## am-SiO<sub>2</sub> with a surface concentration of 4.1 Si-CH<sub>3</sub> moieties per nm², Si atom (in a molecule with no bond to the surface; bonded to 3 O and C) of intact adsorbed Si(nPr)(OMe)3, surface coverage 0.69 nm⁻²
r²SCAN+rVV10 results
remark: one small patch, and a learned potential made the glass
shortest Si-O bond distance: 1.63 Å
max. Si-O bond distance: 1.64 Å
length of the Si–C bond: 1.85 Å
vertical distance above the highest heavy atom of the adsorbate-free surface: 1.1 Å